Pd₉Au₂Zn in P4/mmm, neutral N interstitial (Nᵢ), relative to the pure elements, supercell of 24 atoms
functional: HSE06 hybrid DFT
remark: doubtful: it includes the strain energy of another functional's geometry
formation energy: 1.45 eV

ordered CdSe₀.₅Te₀.₅ in Cm, neutral interstitial Cd (Cdᵢ), relative to the pure elements, supercell of 32 atoms
functional: PET-MAD-S 1.6 (machine-learned potential)
formation energy: 1.50 eV

La₂PtSi₂ in C2/m, neutral Pt-site vacancy (V(Pt)), relative to the pure elements, supercell of 30 atoms
functional: BEEF-vdW
remark: doubtful: it includes the strain energy of another functional's geometry
formation energy: 2.76 eV

Fe₂Co₅Ni₅ in C2/m, neutral H interstitial (Hᵢ), relative to the pure elements, supercell of 36 atoms
functional: r2SCAN meta-GGA
formation energy: 0.23 eV

SrRuO₃ in R3̄c, neutral O-site vacancy (V(O)), relative to the pure elements, supercell of 30 atoms
functional: r2SCAN meta-GGA
remark: doubtful
formation energy: 3.96 eV

LaPt₂Zn₄ in P4₂/mnm, neutral Zn-site vacancy (V(Zn)), relative to the pure elements, supercell of 28 atoms
functional: DFT (PBEsol)
formation energy: 1.40 eV

Mn2Cr3AlS8 in R-3m, neutral S vacancy (next to 1 Al, 2 Cr and 1 Mn), 28-atom cell, from the pure elements
functional: r²SCAN+rVV10
remark: doubtful: it includes the strain energy of another functional's geometry
formation energy: 4.13 eV

Ga₃Al₃P₄As₂ in Cm, neutral Ga-on-As antisite (Ga(As)) (site 2 of 2), relative to the pure elements, supercell of 36 atoms
functional: TM
remark: doubtful: it includes the strain energy of another functional's geometry
formation energy: 2.84 eV

HfTi3C2 in P-3m1, neutral Ti-on-Hf antisite, 36-atom cell, from the pure elements
functional: PET-MAD-S 1.6 (machine-learned potential)
formation energy: -0.08 eV

Ta₂WRu₉ in P4/mmm, neutral Ru-site vacancy (V(Ru)) (site 1 of 4), relative to the pure elements, supercell of 48 atoms
functional: GAM
remark: doubtful: it includes the strain energy of another functional's geometry
formation energy: 3.63 eV

SrMg₆Au₄ in P6̄m2, neutral O interstitial (Oᵢ), relative to the pure elements, supercell of 33 atoms
functional: MACE-MPA-0 (machine-learned potential)
formation energy: -3.26 eV

Ta11Mo5 in Pm, neutral Ta vacancy (site 5 of 8), 32-atom cell, Ta-rich
functional: DFT (PBEsol)
formation energy: 3.04 eV

Pb₇S₂Se₂Te₃ in P1̄, neutral Pb-on-Se antisite (Pb(Se)), relative to the pure elements, supercell of 28 atoms
functional: SOGGA
remark: doubtful: it includes the strain energy of another functional's geometry
formation energy: 2.50 eV

Zr5C3N2 in R-3m, neutral N vacancy, 40-atom cell, from the pure elements
functional: HSE06 hybrid DFT
remark: doubtful: it includes the strain energy of another functional's geometry
formation energy: 3.14 eV

Ag₂In₂GeO₆ in C2/m, neutral In-site vacancy (V(In)), relative to the pure elements, supercell of 33 atoms
functional: MACE-MPA-0 (machine-learned potential)
formation energy: 6.09 eV

KAcCl₄ in P4/mmm, neutral H interstitial (Hᵢ), relative to the pure elements, supercell of 24 atoms
functional: r²SCAN+D3(BJ)
formation energy: 2.13 eV